DFT results

* Ni₂CuSn₄ (space group R3̄m), (0001) facet, 8.6 Å slab: r²SCAN electron work function 4.2 eV
* MoCr (space group Cmmm), (010) surface, 8.5 Å film: optB86b-vdW electron work function 4.8 eV
* Ca2Pd2Au3 (space group C2/m), (110) surface, 12.0 Å film: vdW-DF3-opt1 electron work function 3.6 eV
* Y6Rh5Ga (space group Immm), (001) surface, 14.5 Å film: N12 electron work function 3.1 eV